Compound  System  Functional  Remark  Ionization energy (adiabatic) [eV]
gaseous O  name: oxygen atom  ωB97M-V//ωB97X-D3(BJ)  not checked against measurements  13.79